Computed values

The nitrogen-nitrogen pair (N<sub>O</sub>–N<sub>O</sub>) in monoclinic ZrO<sub>2</sub> (charge +2, spin 1, on the O site with 3 Zr at a mean 2.09 Å and the O site with 3 Zr at a mean 2.09 Å, about C1 symmetry, nucleus: N with 1 N at 1.26 Å and 3 Zr at 2.29 to 2.38 Å, part of the defect, 1.26 Å from the atom with the most spin) was studied in r2SCAN on HSE06 geometries (remark: the ground state is unsure), where its e²Qq/h (¹⁴N) equals -1.49 MHz and its net spin within the atom's Voronoi cell equals 0.719 electrons.

Within HSE06 ΔSCF on r2SCAN+rVV10 geometries, a surface Ti atom (bonded to 5 O, and to O of the adsorbate; 1.6 Å below the adsorbate-free surface's top heavy atom) beside intact adsorbed BuOH on hydroxylated (001) surface of anatase TiO<sub>2</sub> with 4.7 terminal OH groups per nm² (at a coverage of 0.78/nm²) (remark: the real surface's full reconstruction is left out; its calibration, in a metal, may not carry over; less sure for a transition metal in a compound) is found to have a Ti 2p3/2 binding energy (referenced to the vacuum level of the adsorbate-free surface, calibrated to one measured line) of 463.85 eV.

A surface Ga atom (bonded to 3 O, and to 2 F of the adsorbate; 1.5 Å below the adsorbate-free surface's top heavy atom) beside reacted MoF6 (split into F5MoO (with O from the slab, on Ga) and F (on Ga)) on hydroxylated β-Ga2O3(010), with 5.8 terminal OH and 5.8 bridging OH per nm² (coverage 0.73 per nm²) was studied in r2SCAN ΔSCF on r2SCAN+rVV10 geometries (remark: its lab check passed, but had no case like this; other products may be lower), where its Ga 2p3/2 binding energy shift relative to the substrate peak equals 0.41 eV, its initial-state contribution to the Ga 2p3/2 core-level shift relative to the substrate peak equals 0.12 eV and its final-state (screening) contribution to the Ga 2p3/2 binding energy shift from the substrate line equals 0.29 eV.

Within RPBE//rev-vdW-DF2, H<sub>2</sub>O<sub>2</sub>* → OOH* + H* on Rh(111) precovered with 3.0 PF<sub>3</sub>/nm² (supercell area of 1.01 nm²) (remark: an adsorbed state may be short-lived; only an estimate, as no saddle converged; further bonds break past the saddle) is found to have a reverse barrier referenced to the products adsorbed separately of 0.75 eV.